{"formula": "perovskite CaTiO3 with 1 substitutional Zn_Ti and 1 V_O in 8 formula units", "case": "lowest-energy configuration found, zero stress, space group P1, pseudocubic axes with a ≤ b ≤ c", "xc": "DFT-LDA", "remark": "not checked against measurements; the cell is polar, so this may be a frozen ferroelectric's response; includes local shifts around the defects", "ionic polarization from formal charges [μC/cm²]": 5.9}
{"formula": "8-formula-unit BaTiO3 perovskite supercell with 4 La substituted for Ba and 4 Sc for Ti", "case": "unstressed Cc phase, one quasi-random configuration, a ≤ b ≤ c in the pseudocubic frame", "xc": "r2SCAN+rVV10", "remark": "not checked against measurements; the cell is polar, so this may be a frozen ferroelectric's response; includes local shifts around the defects", "ionic polarization from formal charges [μC/cm²]": 15.1}
{"formula": "perovskite SrZrO3/BaZrO3 (111) superlattice", "case": "1 and 1 cation planes in turn, stress-free, space group Pmn21, pseudocubic axes a ≤ b ≤ c", "xc": "GGA-PBEsol", "remark": "not checked against measurements; the cell is polar, so this may be a frozen ferroelectric's response", "ionic polarization from formal charges [μC/cm²]": 2.9}
{"formula": "TiO2 in the rutile structure with Ce occupying 1 of the Ti sites in 16 formula units", "case": "stress-free, space group Cm, the ideal rutile cell's axes a ≤ b", "xc": "GGA-PBEsol", "remark": "not checked against measurements; the rutile cell can't hold a distortion that may lower it; functionals disagree on how polar it is; the cell is polar, so this may be a frozen ferroelectric's response; its symmetry isn't settled; undoped rutile TiO2 comes out much too soft; includes local shifts around the defects", "ionic polarization from formal charges [μC/cm²]": 16.5}
{"formula": "rutile TiO2 with 1 Bi for Ti and 1 Ta for Ti in 16 formula units", "case": "lowest arrangement found, stress-free, space group P1, the ideal rutile cell's axes a ≤ b", "xc": "GGA-PBEsol", "remark": "not checked against measurements; the rutile cell can't hold a distortion that may lower it; functionals disagree on how polar it is; the cell is polar, so this may be a frozen ferroelectric's response; undoped rutile TiO2 comes out much too soft; includes local shifts around the defects", "ionic polarization from formal charges [μC/cm²]": 7.8}
{"formula": "Gd/Ta co-substituted anatase TiO2 with 1 Gd and 1 Ta on the Ti sublattice per 16 f.u.", "case": "minimum-energy configuration among those examined, symmetry P1, at zero applied stress, ideal anatase axes ordered a ≤ b", "xc": "GGA-PBEsol", "remark": "not checked against measurements; the cell is polar, so this may be a frozen ferroelectric's response; includes local shifts around the defects", "ionic polarization from formal charges [μC/cm²]": 3.2}
{"formula": "perovskite BaTiO3 with 2 Y for Ba and 2 Al for Ti in 8 formula units", "case": "one quasi-random cell, stress-free, space group Cm, pseudocubic axes a ≤ b ≤ c", "xc": "DFT-LDA", "remark": "not checked against measurements; the cell is polar, so this may be a frozen ferroelectric's response; includes local shifts around the defects", "ionic polarization from formal charges [μC/cm²]": 23.1}
{"formula": "rutile TiO2 with 3 V for Ti and 1 Li for Ti in 16 formula units", "case": "lowest arrangement found, stress-free, space group P1, the ideal rutile cell's axes a ≤ b", "xc": "GGA-PBEsol", "remark": "not checked against measurements; functionals disagree on whether it's polar; the cell is polar, so this may be a frozen ferroelectric's response; undoped rutile TiO2 comes out much too soft; includes local shifts around the defects", "ionic polarization from formal charges [μC/cm²]": 20.0}
{"formula": "perovskite BaTiO3 with 1 La for Ba and 1 Al for Ti in 8 formula units", "case": "one quasi-random cell, stress-free, space group R3m, pseudocubic axes a ≤ b ≤ c", "xc": "GGA-PBEsol", "remark": "not checked against measurements; the cell is polar, so this may be a frozen ferroelectric's response; includes local shifts around the defects", "ionic polarization from formal charges [μC/cm²]": 14.1}
{"formula": "8-formula-unit BaTiO3 perovskite supercell with 2 La substituted for Ba and 2 Ga for Ti", "case": "single SQS, zero stress, space group Cm, pseudocubic a ≤ b ≤ c", "xc": "r2SCAN+rVV10", "remark": "not checked against measurements; the cell is polar, so this may be a frozen ferroelectric's response; includes local shifts around the defects", "ionic polarization from formal charges [μC/cm²]": 12.1}
{"formula": "8-formula-unit SrTiO3 perovskite supercell with 6 Ca substituted for Sr and 6 Hf for Ti", "case": "one SQS supercell relaxed to zero stress, P1 symmetry, pseudocubic a ≤ b ≤ c", "xc": "r2SCAN+rVV10", "remark": "not checked against measurements; the perovskite cell's tilts and polarity may come from its cation order; the cell is polar, so this may be a frozen ferroelectric's response; omits the quantum motion that keeps real SrTiO3 non-polar; includes local shifts around the defects", "ionic polarization from formal charges [μC/cm²]": 7.9}
{"formula": "8-formula-unit SrTiO3 perovskite supercell with 1 Bi substituted for Sr and 1 Sc for Ti", "case": "one quasi-random cell, stress-free, space group R3, pseudocubic axes a ≤ b ≤ c", "xc": "r2SCAN+rVV10", "remark": "not checked against measurements; the cell is polar, so this may be a frozen ferroelectric's response; omits the quantum motion that keeps real SrTiO3 non-polar; includes local shifts around the defects", "ionic polarization from formal charges [μC/cm²]": 25.2}
{"formula": "perovskite cell of 8 BaTiO3 units with 1 of its barium atoms replaced by lead", "case": "R3m, cell relaxed at zero pressure, pseudocubic frame with a ≤ b ≤ c", "xc": "r2SCAN+rVV10", "remark": "not checked against measurements; the cell is polar, so this may be a frozen ferroelectric's response; includes local shifts around the defects", "ionic polarization from formal charges [μC/cm²]": 25.3}
{"formula": "perovskite BaTiO3/BaZrO3 (001) superlattice", "case": "1 and 1 cation planes in turn, stress-free, space group Amm2, pseudocubic axes a ≤ b", "xc": "GGA-PBEsol", "remark": "not checked against measurements; the cell is polar, so this may be a frozen ferroelectric's response; its symmetry isn't settled", "ionic polarization from formal charges [μC/cm²]": 19.8}
{"formula": "perovskite BaTiO3/BaSnO3 (111) superlattice", "case": "3/1 periodicity in cation planes, stress-free cell, space group C2, pseudocubic frame with a ≤ b ≤ c", "xc": "GGA-PBEsol", "remark": "not checked against measurements; functionals disagree on whether it's polar; the cell is polar, so this may be a frozen ferroelectric's response", "ionic polarization from formal charges [μC/cm²]": 9.8}